Ge3Os8Ti5 (1 1 0) surface (space group Pm-3m) | DFT (r2SCAN) (remark: may be polar) | γ_surf 2.69 J/m2
AlSb3Sr3 (0 0 1) surface (space group Cmce) | r²SCAN+rVV10 | γ_surf 0.46 J/m2
AsS3 (1 0 0) surface (space group I213) | r²SCAN+rVV10 | γ_surf 0.38 J/m2
C3Hf2Mo (1 3 1) surface (space group C2/m) | DFT (r2SCAN) | γ_surf 1.54 J/m2
InIrP6 (1 1 1) surface (space group Pn-3) | DFT (r2SCAN) | γ_surf 0.82 J/m2
CuN4ScTi2 (01-13) surface (space group P-3m1) | DFT (r2SCAN) | γ_surf 1.46 J/m2
C16RuSi15 (11-20) surface (space group P3m1) | DFT (r2SCAN) | γ_surf 2.67 J/m2
Be3HgTe6Zn2 (0 1 0) surface (space group Pmc21) | DFT (r2SCAN) | γ_surf 0.21 J/m2
Mo3N6Sc (11-22) surface (space group P6322) | DFT (r2SCAN) | γ_surf 1.02 J/m2
Mg2GeO4 (magnesium orthogermanate) (space group P4122), (2 1 0) slab | DFT (r2SCAN) | γ_surf 1.51 J/m2
Zr4IrPt3Au4 (space group Amm2), (001) surface | DFT (LDA) | γ_surf 2.14 J/m2
KSrCa3Co8GaGe7 (space group P4/nmm), (001) surface | r²SCAN+rVV10 | γ_surf 0.16 J/m2
O12Te3Y2 (1 0 0) surface (space group Pbcn) | DFT (r2SCAN) | γ_surf 0.43 J/m2
In4PbBi3 (space group I4/mcm), (100) surface | r²SCAN+rVV10 | γ_surf 0.48 J/m2
C4MgOSi4 (01-14) surface (space group P3m1) | DFT-PBEsol (remark: may be polar) | γ_surf 3.10 J/m2
cesium-intercalated graphite (CsC8) (space group P6222), (0001) slab | r²SCAN+rVV10 | γ_surf 0.32 J/m2
hexagonal lanthana (0001) surface | r²SCAN+rVV10 | γ_surf 0.98 J/m2
Sr2GaNbO6 (space group I4/m), (001) surface | DFT (r2SCAN) | γ_surf 1.28 J/m2
Co2Fe3Mn3Zr4 (0001) surface (space group R-3m) | DFT (r2SCAN) | γ_surf 2.31 J/m2
Co3BeSi2 (space group Cmmm), (131) surface | DFT (r2SCAN) | γ_surf 1.98 J/m2
Cs2NiPt3Ge4 (space group C222), (010) surface, no spin | DFT (r2SCAN) | γ_surf 0.31 J/m2
Au2Ca5Sb (1 0 5) surface (space group I4/mcm) | DFT (r2SCAN) | γ_surf 0.66 J/m2
Ge2SiN4 (space group R-3), (11-20) surface | DFT (r2SCAN) | γ_surf 2.28 J/m2
C8O15S (02-21) surface (space group R3) | r²SCAN+rVV10 | γ_surf 0.10 J/m2
C2GdO4Ti4 (1 0 1) surface (space group P2/c) | DFT (r2SCAN) | γ_surf 1.29 J/m2
C49 titanium disilicide (1 5 0) surface | DFT (r2SCAN) | γ_surf 1.75 J/m2
HNOSn (0001) surface (space group R3m) | r²SCAN+rVV10 (remark: may be polar) | γ_surf 0.77 J/m2
Ba2ISb7 (2 1 0) surface (space group P213) | DFT (r2SCAN) | γ_surf 0.23 J/m2
Cu(NO3)2 (copper nitrate) (space group P41212), (1 0 1) slab | r²SCAN+U+rVV10 (remark: perhaps lowered by a distortion) | γ_surf 0.07 J/m2
FeB (space group I41/amd), (114) surface | DFT (r2SCAN) | γ_surf 2.45 J/m2
CdZn(NH2)F3 (space group P21), (100) surface | DFT (r2SCAN) | γ_surf 0.48 J/m2
GeNZr3 (1 3 1) surface (space group Cmcm) | DFT (r2SCAN) | γ_surf 1.92 J/m2